Calculated properties

We ran r2SCAN with spin–orbit coupling on Pd2Se3 [No. 59] and found that its r2SCAN gap with the coupling is 0.14 eV.